First-principles data

Within HSE, SbSeBr [Pnma] is found to have a calculated energy gap of 1.9 eV. As measured, it has a band gap of 1.84 eV (SbSI type).
Within GW (G0W0@r2SCAN), H2 K1 Na1 [R-3m] (start: r²SCAN) is found to have a calculated energy gap of 6.2 eV.